DFT results

## Sn2 cluster adsorbed on monolayer MoTe₂, lowest-energy 2D structure, lying flat
r²SCAN+rVV10 results
shortest intracluster Sn–Sn distance: 2.80 Å
shortest bond length to surface Te: 2.87 Å
Bader charge transfer from the cluster to the support (positive when the cluster loses electrons): 0.16 e
net spin magnetisation of the cluster by Hirshfeld partitioning: 0.0 μB
cluster–substrate binding energy excluding the relaxation of the detached cluster (positive = bound): 1.42 eV